First-principles data

Formula & Space group & System & Method & Remark & Result \\
\hline
α-quartz germanium(IV) oxide & P3$_{1}$21 & (N$_{O}$–N$_{O}$) defect complex, charge -1, spin 1/2, about C1 symmetry & PBEsol on HSE06 geometries & this charge is never the stable one & net spin on all the Ge atoms 0.02 electrons; net spin on all the N atoms 0.91 electrons; net spin on all the O atoms 0.07 electrons \\
the reaction Cu(hfac)(vtms)(g) + 3/2 (CH3)3CNH2(g) → Cu(s) + 1/2 Hhfac(g) + vtms(g) + 3/2 CH3C(CH2)CH3(g) + 3/2 HCN(g) + CO(g) + 3 HF(g) & - & Hhfac: hexafluoroacetylacetone (enol), hfac: hexafluoroacetylacetonate, vtms: vinyltrimethylsilane, SiC5H12 & CCSD(T) with measured sublimation enthalpies & - & reaction enthalpy at 298 K 2.69 eV \\
Co diffusion along the (11-23)[1-100] symmetric tilt grain boundary in hcp Ru & - & - & DFT-PBEsol & the same calculation in r2SCAN missed its lab check; may depend on the cell's width & migration barrier of the Co interstitial or interstitialcy (along [11-2-2]) 1.55 eV \\
common salt & Fm$\bar{3}$m & in tension along [100], other stresses relaxed & DFT-r2SCAN & - & distance between the Na-Cl neighbours that the load stretches most (at 8.8% tensile strain) 3.043 Å; distance between the Na-Cl neighbours that the load stretches most (at 9.4% tensile strain) 3.061 Å; distance between the Na-Cl neighbours that the load stretches most (at 10% tensile strain) 3.078 Å \\
amorphous In-Ga-Zn oxide (In:Ga:Zn = 1:3:6) & - & Zn atom (bonded to 3 O and 1 H; to 4 O without the defect; 1.68 Å from the defect) at an O vacancy holding one H (charge +1; as H on metal; the missing O was bonded to 1 In, 1 Ga and 2 Zn; nearest metals Zn at 1.9 Å, Zn at 2.0 Å, Ga at 2.4 Å, In at 2.4 Å and Zn at 2.9 Å) & DFT-r2SCAN & such values missed their lab check; a learned potential made the glass & quadrupole coupling C_Q of ⁶⁷Zn -17.1 MHz; field-gradient asymmetry η 0.37 \\
(110)-oriented NiF$_{2}$ surface & - & reaction Ni(NH3)* + NH3(g) → Ni(NH3)2* at a top Ni atom (originally bonded to 5 F), 1.20 nm² cell & HSE06-D3(BJ)//r²SCAN+rVV10 & not checked against measurements & reaction energy of the ligand's uptake -0.08 eV \\
pristine Si(001)(2×1) & - & band of the Ge-H stretch of GeH3 bonded to Si (the lower in wavenumber of 2 such; one mode per cell) at the reacting site after the step GeH4(g) → GeH3* + H* (at the two atoms of one dimer (bare Si and bare Sn)), 2.4 nm² cell & DFT-PBEsol & the product may have lower forms & harmonic wavenumber 2005 cm-1 \\
atomic Cl adsorbed on Al/Ni-terminated NiAl(110) precovered with 3.2 CH$_{3}$CH(CH$_{2}$)CH$_{3}$ per nm² & - & 0.94 nm² cell & rev-vdW-DF2 & this method missed its lab check on clean surfaces & adsorption energy (negative if bound) -3.53 eV; change in adsorption energy from the clean surface (positive if weaker) -0.21 eV \\
tetragonal strontium titanium trioxide & I4/mcm & (Mg$_{Ti}$–H$_{i}$) defect complex, charge 0, spin 1/2, about C1 symmetry, nucleus: H with 1 O at 0.97 Å, 1 Mg at 2.00 Å and 2 Sr at 2.43 to 2.44 Å, part of the defect, 2.69 Å from the atom with the most spin & DD-PBE0 on HSE06 geometries & this charge is never the stable one; some of the distortion may be the host's own & isotropic ¹H hyperfine coupling a 0.15 MHz; axial ¹H hyperfine coupling b (A∥ = a + 2b) 2.60 MHz; net spin on the atom (in its Voronoi cell) -0.001 electrons \\
(OH + H)/Ge(100)-(2×1) (one pair per dimer, all OH on one side of the row) & - & surface Ge atom (bonded to O and 2 Ge, and to O of the adsorbate; 1.6 Å below the adsorbate-free surface's top heavy atom) beside reacted O2 (inserted into a surface Ge-Ge bond), coverage 0.78 per nm² & r²SCAN+rVV10 & other products may be lower & bond length Ge-O 1.79 Å; shortest bond length Ge-Ge 2.43 Å; longest bond length Ge-Ge 2.44 Å; bond length Ge-O (to the adsorbate) 1.82 Å \\
interstitial H in amorphous In-Sn-Zn oxide (In:Sn:Zn = 4:1:1) & - & mean over sites & HISS & a learned potential made the glass; not checked against measurements; some of its traps are shallow in r2SCAN, and may ionise in a larger cell & energy as a hydroxyl beside two trapped electrons less that as a hydride (charge -1) -0.38 eV \\
magnesium aluminium oxide spinel & Fd$\bar{3}$m & Pd$_{Mg}$ & DD-RSH-CAM & less sure for a partly filled d or f shell; the host's gap may be too wide & transition level above valence band (+1/0) 3.32 eV; transition level below conduction band (+1/0) 5.92 eV; transition level above valence band (0/-1) 5.58 eV; transition level below conduction band (0/-1) 3.65 eV; transition level above valence band (-1/-2) 8.09 eV; transition level below conduction band (-1/-2) 1.15 eV \\
aqueous cleavage of the Si-H bond of Si(CH3)3-H (a cluster model of hydrogen-rich SiC or SiCO) by water & - & 3 further explicit waters, in pure water, direct path with no adduct & DLPNO-CCSD(T)/CBS//B3LYP-D4 plus ωB97M-V/SMD solvation & this method missed its lab check; the change with temperature is unreliable & log10 of the Eyring rate per bond in s⁻¹ (80 °C, in pure water) -15.7; log10 of the Eyring rate per bond in s⁻¹ (160 °C, in pure water) -11.5 \\
gaseous NiMe2(cod) & - & name: (1,5-cyclooctadiene)dimethylnickel & ωB97M-V//ωB97X-D3(BJ) & not checked against measurements & adiabatic ionization energy (the cation is rearranged) 4.98 eV; anion vertical detachment energy 2.00 eV \\
bare alpha-Al$_{2}$O$_{3}$ (0001) & - & surface Al atom (bonded to 3 O, and to F of the adsorbate; 0.2 Å above the adsorbate-free surface's top heavy atom) beside intact adsorbed CH3F, coverage 0.73 per nm² & r²SCAN ΔSCF on r²SCAN+rVV10 geometries & its lab check passed, but had no case like this; its calibration, in a metal, may not carry over & core-level Al 2p3/2 binding energy (from the vacuum level of the adsorbate-free surface, calibrated to one measured line) 78.91 eV \\
bromine-doped 2H-WSe$_{2}$ (P63/mmc) at a doping concentration of 2.0×10²¹ cm⁻³ (6.25% of Se sites) & - & bulk layered crystal, periodic array of neutral dopants, at the undoped r2SCAN+rVV10 lattice, site symmetry 3m & r²SCAN+rVV10 & not checked against measurements & mean nearest-neighbor distance of Br 2.648 Å; displacement of Br from the lattice site 0.10 Å; mean nearest-neighbor distance of the replaced atom in the undoped host 2.533 Å \\
one HF molecule on free-standing graphene with a six-atom pore (one ring) & - & dissociated and chemisorbed & rev-vdW-DF2 on r²SCAN+rVV10 geometries & one such state, which may not be the lowest & size of the largest atomic moment that opposes the main one (in its PAW sphere) 0.52 μB; size of the largest atomic moment (in its PAW sphere) 0.53 μB \\
interstitial F near the interface of amorphous HfO2 on amorphous InGaZn4O7 & - & 1.9 Å into the amorphous HfO2 from interface 1, bonded to 3 Hf at charge +1, bonded to 4 Hf at charge -1 & TASK & one site in one model; the glass itself may hold the carrier; includes a wider rearrangement of the stack; involves a charge at which the stack's own anions bond to each other; the defect moves or rebonds away from this site; the same calculation in HSE06 missed its lab check & transition level above valence band of amorphous InGaZn4O7 (+1/-1) 0.26 eV \\
In$_{2}$O$_{3}$ (amorphous) & - & In atom (neighbours O at 2.08, 2.10, 2.14 and 2.30 Å; H at 1.88 Å; nearest metal In at 3.29 Å; 1.88 Å from the defect) at an O vacancy holding two H (charge +2; as one H on metal and a hydroxyl; the missing O was bonded to 3 In; nearest metals In at 2.2 Å, In at 2.3 Å, In at 2.4 Å, In at 3.2 Å and In at 3.2 Å) & DFT-r2SCAN & such values missed their lab check, which had only other elements; a learned potential made the glass & quadrupole coupling C_Q of ¹¹⁵In 363 MHz; field-gradient asymmetry η 0.26 \\
regular Hf-O bond near the interface of amorphous HfO$_{2}$ on monolayer WS$_{2}$ & - & 2.2 Å into the amorphous HfO2 from interface 1, total charge 0, reaction: Hf-O + HF → Hf-F + H-O & HISS & one path at one site in one model; the start was held apart, and is no minimum; not checked against measurements & reaction energy (final less initial state) -1.41 eV \\
GaF3(01-12) with one added GaF3 unit & - & ligand transfer F* + SiCl4 → Cl* + SiFCl3, which hands Cl to the added Ga atom (originally bonded to 6 F), 2.01 nm² cell & rev-vdW-DF2//r²SCAN+rVV10 & not checked against measurements; the product has a lower form & reaction energy (from the separated reactants to the separated products) -0.56 eV \\
rock salt AlN with P on 8.33% of the anion sites & - & stress-free, Al48P4N44 cell & DFT-r2SCAN & not checked against measurements & lattice constant a 4.154 Å \\
bare Ir(111) & - & band of the antisymmetric C-H stretch of CH2 bonded to C and Ir (one mode per cell) at the reacting site before the step ZnEt* → Zn* + Et* (earlier: ZnEt2 dissociates at its bond to Et), 1.0 nm² cell & DFT-PBEsol & not checked against measurements & infrared intensity (per cell, field normal to the surface) 0.0 km/mol \\
bilayer of H-MoSeTe (Se-Mo-Te from the bottom) in AbA CbC stacking & - & sites lettered from the bottom, anions in capitals & HSE06-D3(BJ) on r²SCAN+rVV10 geometries & not checked against measurements; sensitive to the layer spacing, which this method didn't relax & energy relative to AbA BaB stacking 43.10 meV per unit cell \\